A neutral Va_Hf center in ZrHfCGe (space group P-6m2) (32-atom cell, from the pure elements) was studied in PET-MAD-S 1.6 (machine-learned potential), where its formation enthalpy equals 4.6 eV. Within r2SCAN, IrTa₃Zr₂ (space group P6₃/mmc) is found to have a near-Fermi-level density of states (DOS, window half-width ≈ 0.4 eV) of 0.660 states/eV per atom. Within SevenNet-0 (machine-learned potential), double perovskite MoCoSr₂O₆ (space group I4/m) is found to have an average volume per atom of 13 Å3/atom. Ti5Ru4Cu (space group P4/m) was studied in PET-MAD-S 1.6 (machine-learned potential), where its bulk modulus equals 147 GPa. A (100)-cut slab of Co₅Ta₄ (about 12 Å thick ({110} on the underlying cubic axes), with Ru for the outermost Co) was studied in rev-vdW-DF2, where its near-Fermi-level density of states (DOS, window half-width ≈ 0.2 eV) equals 0.879 states/eV per atom. Within r2SCAN, a Co_Ni center in NiGdP (space group P6₃/mmc) (1 in 12) (remark: doubtful) is found to have a near-Fermi-level density of states (DOS, window half-width ≈ 0.4 eV) of 0.436 states/eV per atom, a spin polarization ratio near the Fermi energy of 33.07 %, a net μ_spin per cell of 86.75 μB and a highest spin magnetic moment among all atomic sites of 7.186 μB. Within HSE06, the (110) surface of HfZrRuRh (space group F-43m) (4.6 Å film) is found to have a near-Fermi-level density of states (DOS, window half-width ≈ 0.2 eV) of 0.522 states/eV per atom. Within PBEsol, a neutral Al_V center in AlVTi₅C₃ (space group R3m) (40-atom cell) (remark: doubtful) is found to have a net μ_spin per cell of 0.605 μB and a highest spin magnetic moment among all atomic sites of 0.176 μB. Within HLE16, a freestanding sheet of Ga₆Te₃SeS₂ (space group Cm) (1 layer) (remark: doubtful) is found to have an electron affinity of 4.4 eV. The (110) surface of AuSnBi (space group F-43m) (9.7 Å film) was studied in vdW-DF-C09, where its surface energy γ equals 0.7 J m⁻². Within r2SCAN, a neutral Va_Fe center (site 3 of 6) in Ni₄PtCoFe₆ (space group Cm) (36-atom cell) is found to have an average outward movement of the atoms coordinating the defect site of -0.049 Å and a maximum displacement of a host atom from its unrelaxed position of 0.099 Å. Within r2SCAN, a (101)-cut slab of Pt₂Hf (about 13 Å thick ({301} on the underlying tetragonal axes)) is found to have an E_vac − EF of 4.8 eV. Within PBEsol, AuAg₃Ca₂Si₂S₈ (space group P2) is found to have an enthalpy of formation of -0.8 eV/atom. Within HSE12s, the (100) surface of Sr2MnO3F (space group P4/nmm) (3.8 Å film) (remark: not the ground state) is found to have a calculated bandgap energy of 2.4 eV. Within PBEsol, a Sn_Bi center in CaMg₂AsBi (space group P3m1) (1 in 9) is found to have a calculated largest spacing between adjacent energy levels near the Fermi level of 0.427 eV and a calculated energy gap between occupied and unoccupied states of 0.000 eV. GaPd₂Pt₂Fe₄Si₂Ge (space group I4mm) was studied in SevenNet-0 (machine-learned potential), where its bulk modulus equals 195 GPa. Within LDA, the (11-20) surface of ZrTiAs2 (space group P63mc) (9.2 Å film) is found to have a near-Fermi-level density of states (DOS, window half-width ≈ 0.2 eV) of 0.678 states/eV per atom. A Pb_Bi center (site 1 of 2) in SiBi₄Te₇ (space group P-3m1) (1 in 16) was studied in LDA, where its ΔE_sub equals -0.1 eV. A Si_Ge center in Al₃PtMg₃Ge₂ (space group P-62m) (1 in 6) was studied in PBEsol (remark: doubtful), where its near-Fermi-level density of states (DOS, window half-width ≈ 0.4 eV) equals 0.235 states/eV per atom. A neutral Va_As center (site 2 of 2) in Al₇P₅As₂ (space group R3m) (56-atom cell) was studied in r²SCAN+D4 (remark: doubtful: the moment doesn't fit the electron count, so bands are partly filled on this k-mesh), where its net μ_spin per cell equals 0.778 μB and its highest spin magnetic moment among all atomic sites equals 0.056 μB. Within HSE06, a sheet of MnRhCl6 (space group C2) (2 layers) is found to have a net magnetization of 0.5 μB/atom. A (100)-cut slab of AlZnAu₂La (about 8 Å thick, with Ge for the outermost Al) was studied in SOGGA, where its near-Fermi-level density of states (DOS, window half-width ≈ 0.2 eV) equals 0.583 states/eV per atom. AlGaNP (space group Pmc2₁) was studied in r2SCAN, where its effective mass of electrons equals 0.27 m_e. Within r2SCAN, Ti substituting for Zr in MnFeZrSi2 (space group I-4m2) (1 in 5) is found to have a near-Fermi-level density of states (DOS, window half-width ≈ 0.4 eV) of 0.450 states/eV per atom, a spin polarization ratio near the Fermi energy of 16.72 %, a net μ_spin per cell of 24.04 μB and a highest spin magnetic moment among all atomic sites of 2.847 μB. Within PET-OMAD-S (machine-learned potential), TaNb2As (space group I-4) (remark: without LO-TO splitting) is found to have a highest phonon wavenumber at q = 0 (without LO–TO splitting) of 273 1/cm. A neutral N vacancy in Ta2MoN3 (space group P-62m) (36-atom cell, from the pure elements) was studied in HSE06 (remark: doubtful: it includes the strain energy of another functional's geometry), where its formation enthalpy equals 2.2 eV. a Co₃Si(010) slab (space group Cmcm) (7.3 Å film) was studied in HSE06, where its calculated bandgap energy equals 0.0 eV. Measurements on bulk Co3Si (phase not stated) find a band gap of 0 eV (metallic, no gap). A freestanding sheet of Nb₂CSTe (space group P3m1) (3 layers) was studied in r²SCAN+D3(BJ), where its nearest-neighbor distance averaged over all atoms equals 2.407 Å, its out-of-plane distance between the outermost atoms equals 24.25 Å and its mean interlayer d-spacing equals 9.138 Å. a CdTe(001) slab (space group Pnma) (15.3 Å film) was studied in r2SCAN, where its ionisation energy equals 5.5 eV. Experiment gives CdTe (F-43m) an ionisation energy of 5.8 eV. VWBC (space group Pm) was studied in rMS-RPBEl (remark: doubtful: it includes the strain energy of another functional's geometry), where its mixing energy relative to VWB₂ and VWC₂ in the Amm2 structure equals 235.8 meV per atom. Within MACE-MPA-0 (machine-learned potential), Ag₂Ni₆Rh₇Al (space group I-42m) is found to have a speed of sound (shear waves, polycrystal) of 2.682 km s⁻¹ and a Debye temperature ΘD from the average sound velocity of 376.6 K. A neutral Va_As center (next to 2 Al and 2 Ga) in ordered Ga₀.₇₅Al₀.₂₅As₀.₅Sb₀.₅ (space group C2) (48-atom cell) was studied in r2SCAN, where its average outward movement of the atoms coordinating the defect site equals -0.342 Å and its maximum displacement of a host atom from its unrelaxed position equals 0.574 Å.